Within DD-PBE0 on HSE06 geometries, cobalt replacing aluminum (Co$_{\mathrm{Al}}$) in AlN (charge -1, spin 3/2, about C3v symmetry, nucleus: Al with 4 N at 1.86 to 1.90 Å, 3.07 Å from the atom with the most spin, mean of 3 alike) (remark: the isotropic part lacks core polarization) is found to have a ²⁷Al isotropic hyperfine coupling constant of 0.98 MHz and a b(²⁷Al) = (A$_∥$ − A$_{iso}$)/2 of 0.64 MHz.

Carbon replacing oxygen next to yttrium replacing aluminum (C$_{\mathrm{O}}$–Y$_{\mathrm{Al}}$) in alpha-Al$_2$O$_3$ (charge 0, spin 1, about C1 symmetry, nucleus: Al with 5 O at 1.84 to 2.02 Å and 1 C at 2.10 Å, 2.1 Å from the atom with the most spin) was studied in PBEsol on HSE06 geometries (remark: the isotropic part lacks core polarization), where its ²⁷Al isotropic hyperfine coupling constant equals 32.0 MHz and its b(²⁷Al) = (A$_∥$ − A$_{iso}$)/2 equals 5.30 MHz.